Simulation summary

Formula  Symmetry  Case  Method  Remark  Result
amorphous InZnO_x (In/Zn = 5/1)  -  In atom (with a share of the trapped electrons; neighbours O at 2.09, 2.11, 2.16 and 2.19 Å; nearest metal Zn at 2.98 Å; 2.12 Å from the defect) at an O vacancy (charge 0; the missing O was bonded to 3 In and 1 Zn; nearest metals In at 2.1 Å, Zn at 2.1 Å, In at 2.1 Å, In at 2.4 Å and In at 3.8 Å)  HSE06 on r²SCAN geometries  such values missed their lab check, which had only other elements; a learned potential made the glass; it may ionize in a larger cell  ¹¹⁵In NQCC (C_Q) 158 MHz; electric field gradient asymmetry parameter 0.73
[Ce(H<sub>2</sub>O)<sub>8</sub>]³⁺ + NCS⁻ ⇌ [Ce(NCS)(H<sub>2</sub>O)<sub>7</sub>]²⁺ + H<sub>2</sub>O in water  -  ligand, in any protonation state: thiocyanate  PBE0-D3(BJ)/SMD//B3LYP-D4 with no outer waters  the same calculation in ωB97M-V/SMD missed its lab check; the method's mean absolute error on like measurements is 10.0 log units  log₁₀ K<sub>bind</sub> (25 °C) 4.2
reaction Rh(EtCp)(chd)* → Rh(cyclo[CH2CHCHCHCHCH])(EtCp)* + H* on Rh(111) precovered with 10.2 H per nm²  -  1.57 nm² cell, chd: 1,3-cyclohexadiene  harmonic transition-state theory on RPBE//rev-vdW-DF2  may be too fast, as any rise to the separated fragments isn't counted; the reactant is unbound in this method, so this means little  lg(k<sub>fwd</sub>/s⁻¹) at 200 °C 5.0; lg(k<sub>fwd</sub>/s⁻¹) at 300 °C 6.4; lg(k<sub>fwd</sub>/s⁻¹) at 400 °C 7.4
clean (-111)-oriented monoclinic HfO<sub>2</sub> surface  -  surface Hf atom (bonded to 5 O, and to F of the adsorbate; 1.0 Å below the adsorbate-free surface's top heavy atom) beside the adsorbed product of the step WF5* → WF4* + F* (earlier: WF6 dissociates at its bond to F), coverage 0.76 per nm²  HSE06 ΔSCF on r²SCAN+rVV10 geometries  its lab check passed, but had no case like this; the product may have lower forms; less sure for a transition metal in a compound  ΔBE(Hf 4f7/2) vs. the substrate peak 0.50 eV
amorphous InGaZnO_x (In/Ga/Zn molar ratio 1/1/2)  -  Zn atom (bonded to 4 O; 3.79 Å from the defect) at an O vacancy (charge +2; the missing O was bonded to 2 In and 2 Zn; nearest metals Zn at 2.3 Å, In at 2.3 Å, In at 2.4 Å, Zn at 2.9 Å and Zn at 3.2 Å)  DFT-r2SCAN  not checked against measurements; a learned potential made the glass; includes a lasting rearrangement of the glass; without the cell's charged background, about 0.2 eV higher per unit of positive charge; with the core hole its sign may differ  Zn 1s BE shift (initial state only) vs. mean Zn BE of the defect-free film 0.15 eV; initial-state Zn 1s core-level binding energy shift relative to the same atom in the defect-free structure 0.28 eV
Hf<sub>0.5</sub>Zr<sub>0.5</sub>O<sub>2</sub> (polar orthorhombic, No. 29) doped with Sc and P on 9.38% and 9.38% of the cation sites respectively  -  stress-free, one quasi-random Hf13Zr13Sc3P3O64 cell, single domain, axis 1 the long one and 3 along the polarization as counted from fluorite  DFT-HSE06  not checked against measurements  stress-form piezoelectric constant (e33) -0.15 C m⁻²; stress-form piezoelectric constant (e31) -1.23 C m⁻²; stress-form piezoelectric constant (e32) -1.02 C m⁻²; stress-form piezoelectric constant (e15) -0.07 C m⁻²; stress-form piezoelectric constant (e24) 0.72 C m⁻²
zinc-blende ZnSe  F-43m  Ge on Zn's site, net spin 1 μB at charge +1 and 0 μB at charge 0  DD-r²SCAN  such values missed their lab check  E<sub>em</sub>^vert (e⁻ capture, initial q = +1) 0.88 eV; E<sub>opt</sub> (vertical), electron photoionization to the conduction band from charge 0 1.77 eV; vertical transition energy for radiative hole capture, initial charge state 0 1.04 eV; vertical valence-band-to-defect transition energy, initial charge +1 1.93 eV
hexagonal GaN  P6<sub>3</sub>mc, #186  N vacancy at the perfect screw dislocation in the basal plane, Burgers vector 1/3⟨11-20⟩, line along ⟨11-20⟩, core structure: shuffle set, in the middle of a six-membered ring, one defect per 12.7 Å of line  DFT-r2SCAN  not checked against measurements  charge transition level ε(+1/-1) at the dislocation core, relative to the bulk VBM 1.94 eV
amorphous In-Zn oxide (In:Zn = 1:2)  -  O atom (of those within 4 Å) whose 1s level changes most at interstitial H (charge -1)  LAK ΔSCF on r²SCAN geometries  not checked against measurements; a learned potential made the glass; some sites may ionize in a larger cell; some sites aren't minima in HSE06; some sites include a lasting rearrangement of the glass; most sites probably have a lower form  O 1s XPS BE shift variability between sites (1 SD, n = 28) 0.37 eV
HCOOH adsorbed on the hydroxylated bixbyite In<sub>2</sub>O<sub>3</sub> (111) surface (3.4 bridging OH nm⁻²)  -  coverage 0.56 per nm², intact  ωB97M-V//r²SCAN+rVV10  not checked against measurements; at best metastable, as a reacted form is lower in r2SCAN+rVV10  adsorption energy E<sub>ads</sub> (negative = exothermic) -1.24 eV
cubic BN  F-43m, #216  (Mg<sub>B</sub>–Va<sub>N</sub>) defect complex, charge +1, spin 1/2, about C3v symmetry, nucleus: B with 4 N at 1.54 to 1.61 Å, 2.36 Å from the atom with the most spin, mean of 3 alike  DFT-HSE06  in a test radical the isotropic part was over 25% off the all-electron value  isotropic ¹¹B hyperfine coupling constant 3.51 MHz; A<sub>dip</sub>(¹¹B) (A∥ = A<sub>iso</sub> + 2A_dip) 0.85 MHz
hexagonal Ta<sub>2</sub>AlC  P6<sub>3</sub>/mmc, #194  vacancy-mediated migration of Mg, on Al's site, paired with a vacancy of Al  RPBE on r²SCAN geometries  the same calculation in r2SCAN missed its lab check  activation energy of diffusion at a fixed vacancy concentration 0.85 eV